Calculations on Ba2FeVO6 [Pmm2] (-4.5% biaxial strain in the (100) plane) with PET-OMat-S (machine-learned potential) yield a volume of 12.7 Å³/atom.